r2SCAN predicts that HfZrMn4 (space group R3m) has a site magnetic moment (max.) of 3.07 μB, a spontaneous magnetization of 0.53 T and an abs((N_↑ − N_↓)/(N_↑ + N_↓)) at E_F of 23 %.
HSE06 gives monoclinic CeVO4 (cerium vanadium oxide) (space group C2/m) (remark: the magnetic order is undecided) a site magnetic moment (max.) of 0.70 μB, a spontaneous magnetization of 0.13 T and a magnetic energy difference ΔE = E_other − E_FM (lowest-energy other order) of 0.0 meV per magnetic atom.
PBEsol predicts that cubic intermetallic Sc8Fe3Ru4 (space group Pm-3m) has a site magnetic moment (max.) of 0.80 μB, a spontaneous magnetization of 0.10 T, an abs((N_↑ − N_↓)/(N_↑ + N_↓)) at E_F of 53 % and a magnetic energy difference ΔE = E_other − E_FM (lowest-energy other order) of 15 meV per magnetic atom.
r2SCAN gives orthorhombic Sr18Ni6O29 (strontium nickel oxide) (space group Pmmm) (remark: the magnetic order is undecided) a site magnetic moment (max.) of 0.71 μB, a spontaneous magnetization of 0.05 T, an abs((N_↑ − N_↓)/(N_↑ + N_↓)) at E_F of 50 % and a magnetic energy difference ΔE = E_other − E_FM (lowest-energy other order) of 0.0 meV per magnetic atom.
r2SCAN gives triclinic CuNiF7 (copper nickel fluoride) (space group P-1) a site magnetic moment (max.) of 1.14 μB, a spontaneous magnetization of 0.00 T and a magnetic energy difference ΔE = E_other − E_FM (lowest-energy other order) of -10.4 meV per magnetic atom.
r2SCAN predicts that monoclinic SrHf2CoP4 (strontium hafnium cobalt phosphide) (space group P21/m) (remark: the magnetic order is undecided) has a site magnetic moment (max.) of 0.47 μB, a spontaneous magnetization of 0.03 T, an abs((N_↑ − N_↓)/(N_↑ + N_↓)) at E_F of 3 % and a magnetic energy difference ΔE = E_other − E_FM (lowest-energy other order) of 0.0 meV per magnetic atom.
r2SCAN+U gives monoclinic Cu2MnTiO6 (copper manganese titanium oxide) (space group P2/m) (remark: the magnetic order is undecided) a site magnetic moment (max.) of 2.64 μB, a spontaneous magnetization of 0.11 T and a magnetic energy difference ΔE = E_other − E_FM (lowest-energy other order) of -41 meV per magnetic atom.
r2SCAN+rVV10 gives trigonal AgTaSb2Te6 (space group P-3m1) (remark: the magnetic order is undecided) a site magnetic moment (max.) of 0.69 μB, a spontaneous magnetization of 0.04 T, an abs((N_↑ − N_↓)/(N_↑ + N_↓)) at E_F of 10 % and a magnetic energy difference ΔE = E_other − E_FM (lowest-energy other order) of 0.0 meV per magnetic atom.
r2SCAN gives orthorhombic intermetallic Ca3Sc (space group Pbcm) (remark: the magnetic order is undecided) a site magnetic moment (max.) of 0.47 μB, a spontaneous magnetization of 0.05 T, an abs((N_↑ − N_↓)/(N_↑ + N_↓)) at E_F of 5 % and a magnetic energy difference ΔE = E_other − E_FM (lowest-energy other order) of 0.0 meV per magnetic atom.
r2SCAN+rVV10 predicts that triclinic MgRu2O8 (magnesium ruthenium oxide) (space group P1) has a site magnetic moment (max.) of 0.69 μB, a spontaneous magnetization of 0.13 T and a magnetic energy difference ΔE = E_other − E_FM (lowest-energy other order) of 5 meV per magnetic atom.
LDA predicts that tetragonal intermetallic V2NiIn5 (space group P4/mbm) has a site magnetic moment (max.) of 1.62 μB, a spontaneous magnetization of 0.00 T, an abs((N_↑ − N_↓)/(N_↑ + N_↓)) at E_F of 0.00 % and a magnetic energy difference ΔE = E_other − E_FM (lowest-energy other order) of -76 meV per magnetic atom.
r2SCAN gives cubic LiMnNiGe (lithium manganese nickel germanide) (space group F-43m) a site magnetic moment (max.) of 3.74 μB, a spontaneous magnetization of 0.95 T, an abs((N_↑ − N_↓)/(N_↑ + N_↓)) at E_F of 98 % and a magnetic energy difference ΔE = E_other − E_FM (lowest-energy other order) of 197 meV per magnetic atom.
r2SCAN predicts that cubic Ti7Si3 (titanium silicide) (space group Im-3m) has a site magnetic moment (max.) of 0.81 μB, a spontaneous magnetization of 0.23 T, an abs((N_↑ − N_↓)/(N_↑ + N_↓)) at E_F of 10 % and a magnetic energy difference ΔE = E_other − E_FM (lowest-energy other order) of 58 meV per magnetic atom.
r2SCAN+rVV10 gives Ru2IrO7 (space group P21/c) a site magnetic moment (max.) of 0.94 μB, a spontaneous magnetization of 0.00 T, an abs((N_↑ − N_↓)/(N_↑ + N_↓)) at E_F of 0.00 % and a magnetic energy difference ΔE = E_other − E_FM (lowest-energy other order) of -87 meV per magnetic atom.
r2SCAN+rVV10 gives Ni2TeS2 (space group P-1) a site magnetic moment (max.) of 0.37 μB, a spontaneous magnetization of 0.03 T and an abs((N_↑ − N_↓)/(N_↑ + N_↓)) at E_F of 41 %.
r2SCAN+rVV10 predicts that monoclinic Cu2MnHfS4 (copper manganese hafnium sulfide) (space group P21/c) has a site magnetic moment (max.) of 4.21 μB, a spontaneous magnetization of 0.00 T and a magnetic energy difference ΔE = E_other − E_FM (lowest-energy other order) of -37 meV per magnetic atom.